Simulation summary

Within TASK on r²SCAN geometries, P63mc 4H-SiC with 1.56% substitution of C by As (7.6×10²⁰ cm⁻³) (periodically repeated neutral dopants, h site coordinated by 4 Si, r2SCAN lattice constants of the pristine host, site symmetry 3m, no SOC) (remark: not checked against measurements; another form is close in energy, and other methods may prefer it) is found to have a valence-band shift ΔE$_v$ relative to the undoped crystal, aligned at the host cores of 0.036 eV, a spectral weight retained by the valence band edge of 93 %, an As contribution to the valence band maximum of 4.7 %, a doping-induced conduction band edge shift (aligned at the host cores) of -0.095 eV, a Bloch spectral weight of the CB edge of 94 % and a proportion of the CBM wavefunction residing on As of 1.4 %.
the aqueous cleavage of the Si-N bond of Si(OH)3-NHSiH3 (a cluster model of silicon nitride) by H2SO4 (3 further explicit waters, etchant at 1 mol/L, its parts already together, associative path) was studied in PBE0-D3(BJ)/SMD//B3LYP-D4 (remark: this method missed its lab check), where its G(reactant complex) − G(separated reactants) at 25 °C equals -0.1 kJ mol⁻¹, its relative Gibbs energy of TS1 (Si-O formation, 25 °C, separated reactants taken as zero) equals 28.8 kJ mol⁻¹, its ΔG(INT) vs. separated reactants (adduct, 25 °C) equals 1.3 kJ mol⁻¹, its free energy of the second transition state (Si–N bond breaking) relative to the isolated reactants at 25 °C equals 22.1 kJ mol⁻¹ and its product-complex free energy at 25 °C, referenced to the free reactants equals -42.6 kJ mol⁻¹.
Within transition-state theory on r²SCAN+rVV10, tetrakis(dimethylamido)hafnium adsorbed on a full inhibitor layer of benzotriazole (bound by benzotriazole → C6H5N3*; 1.9 per nm²) on clean ruthenium (0001) surface (at a gas pressure of 10 Pa, in a 1.57 nm² simulation cell) (remark: not checked against measurements; with estimated vibrations) is found to have a log10 of the equilibrium site occupancy (fraction of sites) by the intact molecule at 250 °C, neglecting reactions of -5.2.
The reaction O-H* + Ru(tmm)(CO)3 → O-Ru(CO)3(tmm·H)* (Ru(tmm)(CO)3 = tricarbonyl(trimethylenemethane)ruthenium) at a full inhibitor layer of acetic acid (bound by AcOH + OH* → C2H3O2* + H2O; 5.7 per nm²), less one molecule per cell, on wz-CoO(0001) with 5.7 bridging OH nm⁻², as a model of the native oxide on cobalt (at a gas pressure of 10 Pa, in a 1.40 nm² simulation cell) was studied in transition-state theory on r²SCAN+rVV10 (remark: not checked against measurements; a higher saddle may lie on the way; an unconfirmed saddle; other bonds change too; with estimated vibrations), where its log10 of the net turnover frequency in s⁻¹ at 150 °C, neglecting competing reactions equals -11.7, its log10 of the net turnover frequency in s⁻¹ at 250 °C, neglecting competing reactions equals -9.7 and its log10 of the net turnover frequency in s⁻¹ at 350 °C, neglecting competing reactions equals -8.3.
one Sr atom on free-standing monolayer 1T-SnS2 with two S vacancies, one in each face and as close as they can be (where it lands) was studied in r²SCAN+rVV10 (remark: this method missed its lab check), where its absolute out-of-plane displacement from the sheet mid-plane equals 3.39 Å.
Within r²SCAN ΔSCF on HSE06 geometries, a Si atom (bonded to 3 O at 1.61 to 1.64 Å and 1 Si at 2.39 Å; 1.5 Å into the amorphous SiO2 from the interface) in a stack of nitrided SiO2 on Si(110) (remark: atoms' shifts narrowly missed their lab check; one small model of the interface; the frozen core made Si's shifts 12% too large in test molecules; includes this model's interface dipole) is found to have a Si 2p XPS peak shift towards higher binding energy from the average position inside the elemental silicon of 2.63 eV.
Within DFT-r2SCAN, an O atom (bonded to 1 In, 1 Ga and 1 Zn; 3.77 Å from the defect) at interstitial H (charge -1; as H on metal; nearest metals Zn at 1.8 Å, In at 2.0 Å, Ga at 2.8 Å, Ga at 3.1 Å and In at 3.2 Å) in InGaZnO$_4$ with an amorphous structure (remark: not checked against measurements; a learned potential made the glass; usually not the lowest form at this charge; without the cell's charged background, about 0.2 eV higher per unit of positive charge; with the core hole its sign may differ) is found to have an O 1s binding energy shift in the initial-state approximation, relative to the O mean in the pristine film of -0.56 eV and a defect-induced initial-state shift in the O 1s binding energy of the same atom of 0.05 eV.
Within harmonic transition-state theory on optB88-vdW//rev-vdW-DF2, the surface reaction NHN_ads → N$_2$_ads + H_ads on single-crystal Mo(111) (remark: the same calculation in rev-vdW-DF2 missed its lab check on barriers) is found to have a log10 of the forward rate constant in s⁻¹ at 200 °C of 5.8, a log10 of the forward rate constant in s⁻¹ at 300 °C of 7.1, a log10 of the forward rate constant in s⁻¹ at 400 °C of 8.1 and a log10 of the site-normalized backward rate constant in s⁻¹ at unit coverages, 300 °C of 1.0.
A nickel dopant on a cobalt site in cobalt disilicide (CoSi$_2$) (Fm$\bar{3}$m, No. 225) (rich limits from the elemental reference phases or the onset of spontaneous vacancy formation, neglecting secondary compound phases) was studied in optB86b-vdW on r²SCAN geometries (remark: not checked against measurements), where its defect formation energy of dissolved Ni, Co-rich chemical potentials, bulk Ni reference equals 0.01 eV and its defect formation energy of dissolved Ni, Si-rich chemical potentials, bulk Ni reference equals -1.34 eV.
Within r²SCAN+rVV10 + spin-orbit coupling, a single Mo-for-N substitution at an inner site of unsupported monolayer MoSi$_2$N$_4$ (remark: such values missed their lab check) is found to have a (0/+) donor level above the valence band of 0.03 eV, a (0/+) donor level below the conduction band of 1.87 eV, a vacuum-referenced (+1/0) charge transition level of -5.44 eV, a (−/0) acceptor level above the valence band of 1.66 eV, a (−/0) acceptor level below the conduction band of 0.24 eV and a vacuum-referenced (0/-1) charge transition level of -3.82 eV.
Within DD-RSH-CAM, a chromium dopant on a tin site in romarchite (tin monoxide) (remark: a further charge may be stable; this method missed its lab check) is found to have an only thermodynamically stable charge state of 0.00 e.
A self-supporting film (orientation (110), thickness 0.91 nm) of tungsten disilicide (WSi$_2$) (I4/mmm, No. 139) (conduction along [1$\bar{1}$$\bar{1}$] at 300 K, 4 atomic planes thick) was studied in DFT-r2SCAN (remark: not checked against measurements), where its conductance per unit width in the ballistic limit (Fermi energy shifted by -0.2 eV) equals 8.80 G₀/nm, its conductance per unit width in the ballistic limit (Fermi energy shifted by -0.1 eV) equals 7.77 G₀/nm, its conductance per unit width in the ballistic limit (Fermi energy shifted by +0.1 eV) equals 5.03 G₀/nm and its conductance per unit width in the ballistic limit (Fermi energy shifted by +0.2 eV) equals 3.69 G₀/nm.
One CO molecule in amorphous SiOCN network in which 11% of the atoms are hydrogen (simulation cell Si$_{40}$O$_{40}$N$_{18}$C$_{10}$H$_{14}$) (diffusion bottleneck of a single cell, in an Si7N2O5 ring, centered 1.76 Å from the closest atom of the guest-free glass, closest contact d(C–O) = 2.35 Å) was studied in r²SCAN+rVV10 (remark: not checked against measurements; the glass is a bond-switching model; for the intact gas, which may also react with the glass), where its bottleneck energy of the easiest permeation path through the glass, relative to the permeant in vacuum equals 1.89 eV, its diffusion barrier (highest point on the lowest-barrier path through the glass, relative to the lowest-energy site) equals 2.26 eV and its ZPE-corrected minus uncorrected permeation barrier equals 0.06 eV.
Within HSE06-D3//r²SCAN+rVV10, benzaldehyde adsorbed on dried amorphous SiO2, with strained, exposed Si and 1.4 free OH per nm² (coverage 0.69 per nm², reacted: its O on 1 Si, 1 of its C on 1 O, inserted into a surface bond, and in the surface 1 Si-O bond opened) (remark: the same calculation in r2SCAN+rVV10 missed its lab check; one small patch, and a learned potential made the glass; the surface is metastable, as it has a lower form; other products may be lower) is found to have an E$_{ads}$ for reactive adsorption from the gas phase (negative if exothermic) of -2.18 eV.
An O atom (bonded to 2 In and 1 Zn; to 1 In and 3 Zn without the defect; 2.88 Å from the defect) at interstitial H (charge -1; as H on metal; nearest metals Zn at 1.6 Å, Zn at 1.7 Å, In at 2.7 Å, In at 3.4 Å and Ga at 3.6 Å) in amorphous In-Ga-Zn oxide (In:Ga:Zn = 5:1:6) was studied in LAK on r²SCAN geometries (remark: such values missed their lab check; a learned potential made the glass; usually not the lowest form at this charge; includes a lasting rearrangement of the glass), where its ¹⁷O quadrupolar coupling constant C_Q equals 3.39 MHz.
OH on CoSi(100) with mixed Co/Si termination (1.17 nm² of surface per periodic cell) was studied in rev-vdW-DF2 (remark: the surface itself rearranges; at best metastable in rev-vdW-DF2), where its φ (coverage 11.9 nm⁻²) equals 4.68 eV, its Δq$_{Bader}$ per adsorbate (mean, negative for electron gain) at 11.9 nm⁻² equals -0.73 e, its φ (coverage 15.4 nm⁻²) equals 3.96 eV and its Δq$_{Bader}$ per adsorbate (mean, negative for electron gain) at 15.4 nm⁻² equals -0.73 e.
Ru on Al's site in α-Al2O3 (R-3c) (net spin 3 μB at charge +2 and 2 μB at charge +1) was studied in DFT-r2SCAN, where its total mass-weighted distortion ΔQ (+2/+1) equals 0.88 amu^½ Å and its ΔR$_{max}$ between charge states +2 and +1 equals 0.08 Å.
Within HSE06+rVV10 on r²SCAN+rVV10 geometries, Ru adatom on a free-standing h-BN monolayer with a 21.8° 5-7 grain boundary with N-N bonds (remark: the same calculation in r2SCAN+rVV10 missed its lab check) is found to have an E$_{sheet}$ + E$_{free}$ atom − E$_{sheet}$+atom at the most stable site of 1.45 eV and an energy of the lowest-energy site referenced to the adatom on the pristine sheet of -0.65 eV.
O interstitial in amorphous In-Ga-Zn-O (In:Ga:Zn = 4:2:3) (site that forms a peroxide in charge state 0, with O–In bond lengths of 2.11 and 2.29 Å for one O and 2.17 and 2.21 Å for the other, E$_F$ at the CBM, referenced to ½O$_2$) was studied in DFT-r2SCAN (remark: a learned potential made the glass; not checked against measurements, and a related check on crystals missed; a single hole may be bound too weakly; one site in one model), where its E$_f$ (q = -1) equals 0.52 eV.
Tetrakis(tert-butoxo)hafnium adsorbed on a full inhibitor layer of acetylacetone (enol) (bound by Hacac + OH* → C5H7O2* + H2O; 3.3 per nm²) on amorphous HfO2 with 6.7 OH per nm² (1.19 nm² cell) was studied in transition-state theory on optB88-vdW//r²SCAN+rVV10 (remark: not checked against measurements; crowded by its periodic images; one patch of a glass that a learned potential made; with estimated vibrations), where its Arrhenius activation energy E$_a$,des for desorption of the intact molecule, T = 250 °C equals 1.35 eV, its log10 of the molecular desorption rate constant in s⁻¹ at 150 °C equals 4.7, its log10 of the molecular desorption rate constant in s⁻¹ at 250 °C equals 7.8 and its log10 of the molecular desorption rate constant in s⁻¹ at 350 °C equals 9.9.
Within r²SCAN+rVV10, the reaction SiH2Cl2(g) → SiH2Cl* + Cl* (dissociative adsorption; the two halves go to facing atoms of two dimer rows) at whichever two nearby dimer atoms give the lowest path (bare Ge and bare Ge) on clean Ge(001)-2×1, strained by −1.5% in its plane (2.48 nm² cell) is found to have a ZPE correction to the adsorption energy of the unreacted adsorbed state of 0.01 eV and a zero-point energy correction to the reaction energy from the separated reactants to the product of 0.01 eV.
Within transition-state theory on PBEsol with r²SCAN+rVV10's prefactor, an isolated Mn adatom on Ag(111) (remark: the same calculation in r2SCAN+rVV10 missed its lab check on barriers; only a scale, as the barrier is under 3 kT) is found to have a single-path hopping rate in the most favorable direction at 25 °C of 1.9e+11 s⁻¹, a single-path hopping rate in the most favorable direction at 100 °C of 2.9e+11 s⁻¹, a single-path hopping rate in the most favorable direction at 250 °C of 4.7e+11 s⁻¹ and a single-path hopping rate in the most favorable direction at 400 °C of 6.1e+11 s⁻¹.
Within r²SCAN ΔSCF, a germanium dopant on a zirconium site in monoclinic zirconia (charge 0, atom: O with 3 Zr at 2.06 to 2.12 Å, 2.9 Å from the defect) (remark: such values missed their lab check) is found to have an oxygen 1s core-electron binding energy minus its value at the same site in the defect-free lattice of -0.63 eV, an O 1s core-level binding energy shift relative to the average over O sites in the perfect crystal of -0.41 eV, an O 1s initial-state CLS vs. the equivalent site in defect-free bulk of -0.66 eV and a core-hole screening component of the oxygen 1s XPS chemical shift vs. the same crystallographic site in the defect-free crystal of 0.03 eV.
The reaction Si-H* + TaCl5 → Si-TaCl4* + HCl (ligand exchange on a hydrogen-ended surface) on (2×1) dimer reconstruction of silicon (100) bearing one chemisorbed hydrogen atom on each dimer atom (calculated in a cell of 1.18 square nanometers) was studied in HSE06-D3(BJ)//r²SCAN+rVV10 (remark: not checked against measurements), where its E$_{ads}$ before reaction (negative = bound) equals -1.00 eV, its reaction energy after byproduct desorption, relative to the separated reactants equals 0.16 eV, its net energy change for adsorption plus surface reaction, starting from separated reactants and excluding product desorption equals 0.01 eV and its desorption energy E$_{des}$ of the gaseous product equals 0.15 eV.
Within DFT-HSE06, an interstitial O2 molecule in amorphous In-Zn oxide (In:Zn = 2:1) (at a site beside a void where it rests at charge 0 as a triplet O2 molecule, with O bonded to no metal, and O bonded to no metal, Fermi level at the conduction band minimum, against O2 gas) (remark: a learned potential made the glass; not checked against measurements, and a related check on crystals missed; without dispersion; one site in one model) is found to have an E$_f$ (q = 0) of 1.22 eV, an E$_f$ (q = -1) of 0.46 eV and an E$_f$ (q = -2) of -0.06 eV.
the gas-phase reaction TaF3 → TaF2 + F was studied in a collision-limit estimate on CCSD(T)//PBE0-D3(BJ) with Lindemann falloff (remark: not checked against measurements; a ground state's spin is unsure; the products need a change of spin), where its log10(k$_{max}$ / s⁻¹) at 300 °C in 100 Pa N$_2$, with k$_{max}$ an upper bound on the rate constant equals -43.3.
the gas-phase reaction AlCl(NH2)2 → AlCl(NH2) + NH2 was studied in a collision-limit estimate on CCSD(T)//PBE0-D3(BJ) (remark: not checked against measurements), where its log10 of the upper-bound first-order rate constant (s⁻¹) in the high-pressure limit at 200 °C equals -30.8, its log10 of the upper-bound first-order rate constant (s⁻¹) in the high-pressure limit at 300 °C equals -22.2 and its log10 of the upper-bound first-order rate constant (s⁻¹) in the high-pressure limit at 400 °C equals -16.2.
Within HSE06-D3//r²SCAN+rVV10, BuSH adsorbed on amorphous Si3N4 with 4.3 NH2 and 4.3 NH per nm² (0.86 intact molecules per nm²) (remark: not checked against measurements; one small patch, and a learned potential made the glass; the surface is metastable, as it has a lower form) is found to have an adsorption energy (negative if bound) of -0.88 eV.
polar orthorhombic (Pca21) Hf0.5Zr0.5O2 with In on 12.5% of the cation sites and compensating vacancies on 3.12% of the O sites (stress-free, one quasi-random Hf14Zr14In4O62 cell) was studied in r²SCAN+rVV10, where its effective number of nearest neighbors of O equals 3.4 and its mean bond length of oxygen atoms equals 2.139 Å.
ZrO$_2$:Ce (Pca2₁, Ce on 6.25% of cation sites) (biaxially strained (-1%) (111) film, one Zr$_{30}$Ce$_2$O$_{64}$ special quasi-random supercell, monodomain state, direction 1 the long axis and direction 3 the polar axis, with P measured from fluorite) was studied in r²SCAN+rVV10 (remark: not checked against measurements), where its effective piezoelectric coefficient d$_{33}$,f of a clamped film along the film normal equals -3.57 pm/V.
the Cu–Br pair (neutral atoms, isolated) (lowest state identified, spin-unrestricted SCF) was studied in scalar-relativistic r²SCAN, where its net number of unpaired electrons at 0.25 Å equals 2, its net number of unpaired electrons at 0.3 Å equals 0.00, its net number of unpaired electrons at 0.35 Å equals 0.00, its net number of unpaired electrons at 0.4 Å equals 0.00, its net number of unpaired electrons at 0.45 Å equals 4 and its net number of unpaired electrons at 0.5 Å equals 2.
Within B2GP-PLYP-D3(BJ)//ωB97X-D3(BJ), the gas-phase ion-pair formation e⁻ + ZnMe(SiH3) → Zn(SiH3)⁺ + CH3⁻ + e⁻ (remark: not checked against measurements) is found to have a thermochemical threshold E$_{th}$(0 K) of 9.77 eV.